r²SCAN gives a Cu(Hg) center in a sheet of CdHgTe₂ (1 in 8) (remark: doubtful) a WF of 5.22 eV.
r²SCAN+SOC gives a (110) slab of MgZrPdZn in #216 (18.3 Å film) a surface energy per unit area of 1.51 J/m².